DFT results

When Pb2Sn2SeTe3 in R3m is calculated with HLE16 (remark: doubtful), the hole mass (harmonic mean over directions) is 0.161 m_e.

We ran WC on LiNbOsPb in F-43m and found that its hole mass (harmonic mean over directions) is 0.488 m_e.

We ran DFT (r2SCAN) on CaMn3O6 in R3 and found that its hole mass (harmonic mean over directions) is 2.494 m_e and its largest spin moment on one atom is 4.087 μB.

When K2Li2SeTe in P4mm is calculated with DFT-PBEsol, the hole mass (harmonic mean over directions) is 0.853 m_e, the shear modulus (Hill average) is 14.46 GPa, the Young's modulus (Hill average) is 36.05 GPa, the elastic constant C11 is 47.36 GPa and the elastic constant C12 is 8.93 GPa.

We ran HISS+SOC on In3AlAs2SbP in Cm and found that its hole mass (harmonic mean over directions) is 0.162 m_e and its energy of mixing from In3AlAs2Sb2 and In3AlAs2P2 in the Cmm2 structure is 17.73 meV/atom.

When La3H3I2ClBr3 in Cm is calculated with rVV10, the hole mass (harmonic mean over directions) is 2.402 m_e, the shear modulus (Hill average) is 14.51 GPa, the Young's modulus (Hill average) is 36.48 GPa and the Poisson's ratio (Hill average) is 0.257.

We ran DFT (r2SCAN) on Sr3La4O9 in R32 and found that its hole mass (harmonic mean over directions) is 2.496 m_e.

We ran DFT-PBEsol on RbLiPtF6 in P312 (remark: doubtful) and found that its hole mass (harmonic mean over directions) is 6.660 m_e.